{"formula": "BaAuSbSe3", "sg": "No. 11", "xc": "r2SCAN+rVV10", "K [GPa]": 37.2}